{"compound": "reaction Cu(CH3CH(CH2)CH3)* + H* → Cu* + CH3CH(CH3)CH3* on Al/Cu-terminated η2-CuAl(001) (axes b < c < a)", "method": "harmonic transition-state theory on optB88-vdW//rev-vdW-DF2", "remark": "the same calculation in rev-vdW-DF2 missed its lab check on barriers", "log10 of the backward rate constant in s⁻¹ (300 °C, per site at unit coverages)": 3.1}
{"compound": "the reaction Si3H8* → SiH3SiH2* + SiH3* on Si-terminated tetragonal MoSi2(112) precovered with 5.6 I per nm²", "system": "1.24 nm² cell", "method": "harmonic transition-state theory on rev-vdW-DF2", "remark": "this method missed its lab check on clean surfaces' barriers; the surface itself rearranges; the layer rearranges into a higher form than its reference, and a lower one may exist; the barrier may be far too high, as the path may not begin at the reactant's lowest pose; the search may have missed a lower arrangement of the layer; only an estimate, as no saddle converged", "log10 of the backward rate constant in s⁻¹ (300 °C, per site at unit coverages)": -8.7}
{"compound": "Mo(NH3)I3* dissociation to MoI3* + NH3* on β-Mo2N(001) (Mo/N termination)", "method": "harmonic transition-state theory on optB88-vdW//rev-vdW-DF2", "remark": "the same calculation in rev-vdW-DF2 missed its lab check on barriers; the program warned about an electronic state; no saddle, as the path falls straight to the products; further bonds break past the saddle", "log10 of the backward rate constant in s⁻¹ (300 °C, per site at unit coverages)": 7.3}
{"compound": "the reaction O2* → 2 O* on Si-terminated tetragonal WSi2(112) precovered with 12.9 O per nm²", "system": "1.24 nm² cell", "method": "harmonic transition-state theory on rev-vdW-DF2", "remark": "this method missed its lab check on clean surfaces' barriers; the surface itself rearranges; the layer rearranges into a higher form than its reference, and a lower one may exist; may include a further rebuilding of the surface", "log10 of the backward rate constant in s⁻¹ (300 °C, per site at unit coverages)": -27.3}
{"compound": "elementary step Al(CH3)3Cl* + * → Al(CH3)3* + Cl* on W(110)", "method": "harmonic transition-state theory on r2SCAN+rVV10//rev-vdW-DF2", "remark": "the same calculation in rev-vdW-DF2 missed its lab check on barriers; only an estimate, as no saddle converged; further bonds break past the saddle", "log10 of the backward rate constant in s⁻¹ (300 °C, per site at unit coverages)": 10.9}
{"compound": "loss of one H atom from adsorbed Si3H8 to the Si/Ti-terminated Ti5Si3(0001) surface, leaving SiH3SiH2SiH2* and H*", "method": "harmonic transition-state theory on RPBE//rev-vdW-DF2", "remark": "the program warned about an electronic state; an adsorbate has partly split; it probably has a faster way to split", "log10 of the backward rate constant in s⁻¹ (300 °C, per site at unit coverages)": -3.2}
{"compound": "reaction H2O2* → 2 OH* on Mo(110) precovered with 1.7 PhEt per nm²", "system": "1.75 nm² cell, PhEt: ethylbenzene", "method": "harmonic transition-state theory on r2SCAN+rVV10//rev-vdW-DF2", "remark": "the same calculation in rev-vdW-DF2 missed its lab check on clean surfaces' barriers; the search may have missed a lower arrangement of the layer; no saddle, as the path falls straight to the products; may be too fast, as any rise to the separated fragments isn't counted; a reactant or product has no intact minimum", "log10 of the backward rate constant in s⁻¹ (300 °C, per site at unit coverages)": -34.3}
{"compound": "HfSi(210) surface reaction SiBr2Cl2* → SiBrCl2* + Br* (Si-terminated slab, cell edges b < c < a)", "method": "harmonic transition-state theory on RPBE//rev-vdW-DF2", "log10 of the backward rate constant in s⁻¹ (300 °C, per site at unit coverages)": -7.7, "log10 of the reaction probability per collision from the gas (300 °C)": -8.2}